[r2SCAN meta-GGA] Pt2RuV2 (C2/m, #12): quadrupole coupling size (Ru) = 78.6 MHz, highest NQR line (Ru) = 21.2 MHz
[r²SCAN+rVV10] Cm3AsSe2 (Immm, #71): net moment = 0.00 μB per formula unit